Calculated properties

* Na₂MnSiO₄ (Pc, monoclinic), point defect Sr_Na (site 1 of 2), 1 in every 8 substituted: DFT (r2SCAN) (remark: doubtful: the moment doesn't fit the electron count, so bands are partly filled on this k-mesh) net spin magnetization integrated over the cell 20.11 Bohr magnetons, largest on-site spin moment 4.202 Bohr magnetons